Simulation summary

| Formula | Space group | Case | Functional | Remark | Result |
|---|---|---|---|---|---|
| monoclinic C6Cl4S4 | P2_1/c, monoclinic | -1.2% uniaxial deformation along [001] | r2SCAN+D3(BJ) | - | longest S–X distance (X = first-shell neighbor) 1.759 angstrom; mean lateral strain ε_lat -0.045 % |
| triclinic BSeS | P-1, triclinic | - | r2SCAN | - | hole conductivity effective mass (directional harmonic mean) 0.819 mₑ |
| hexagonal Zr2SC | P6_3/mmc, hexagonal | at the lattice parameters of Nb2SC | LDA | - | D(E) averaged from about 0.2 eV below to about 0.2 eV above EF 0.182 states/eV per atom |
| rhombohedral Pb5Hg2Se2Te5 | R3m, rhombohedral | - | LDA | doubtful: it includes the strain energy of another functional's geometry | E_form -0.31 eV atom⁻¹ |
| half-Heusler LiInSn | F-43m | - | r2SCAN | - | D(E) averaged from about 0.2 eV below to about 0.2 eV above EF 0.028 states/eV per atom; polycrystalline shear modulus in the Voigt-Reuss-Hill approximation 27.51 GPa; VRH-averaged elastic modulus E 67.29 GPa; C11 68.64 GPa; C12 26.39 GPa; C44 32.83 GPa |
| Au4AlGa3O8 | P1 | - | evGW0@PBEsol | - | calculated minimum direct band gap 1.127 eV |
| hexagonal niobium disulfide | P-6m2, hexagonal | - | r2SCAN+D3(BJ) | - | reflectivity R(λ = 589 nm) 23.76 %; index of refraction at 589 nm 2.873; imaginary part of the refractive index at 589 nm 0.271; index of refraction at 193 nm 2.045; imaginary part of the refractive index at 193 nm 2.144 |
| cubic Pb2AlTaO6 | Fm-3m, cubic | - | r2SCAN | - | absorption edge at α = 10 μm⁻¹ 4.230 eV; reflectivity R(λ = 589 nm) 19.40 %; index of refraction at 589 nm 2.574; imaginary part of the refractive index at 589 nm 0.000; imaginary part of the refractive index at 193 nm 1.583 |
| tetragonal LaPdAl5 | P4/mmm, tetragonal | - | r2SCAN | - | calculated band gap 0.00 eV |
| monoclinic TlZn2I5 | C2, monoclinic | - | PBEsol | - | cell volume per atom 38.3 Å^3/atom |
| monoclinic Cs2Cu2Cd2Se3S | Cm, monoclinic | +1.5% uniaxial deformation along [100] | r2SCAN | - | hole conductivity effective mass (directional harmonic mean) 1.422 mₑ; strain energy 0.465 meV atom⁻¹; uniaxial stress σ (positive in tension) 0.334 GPa |
| monoclinic HfSSe | C2/m, monoclinic | - | rev-vdW-DF2 | - | hole conductivity effective mass (directional harmonic mean) 0.269 mₑ |
| tetragonal Ta12Cu3Ni | I4/mmm, tetragonal | - | HSE06 | - | calculated band gap 0.00 eV |
| orthorhombic ErSeBr | Pmmn, orthorhombic | - | PET-OMat-S+D3(BJ) (machine-learned potential) | not the ground state | cell volume per atom 29.6 Å^3/atom |
| tetragonal Sr2Sc2O5 | P4/mmm, tetragonal | uniaxial [100] strain of -3%, laterally clamped | mBJ | - | conduction-band effective mass 0.86 mₑ |
| orthorhombic Ti2PtAl3 | Cmmm, orthorhombic | strained +1.5% in shear between [100] and [010] | optB88-vdW | - | calculated band gap 0.00 eV |